Calculated properties

1. InGa2TeSe2 [No. 156], (0001) plane strained biaxially by +3.6%, remaining dimensions unchanged: rVV10 (remark: without LO-TO splitting) highest phonon wavenumber at q = 0 (without LO–TO splitting) 250 cm⁻¹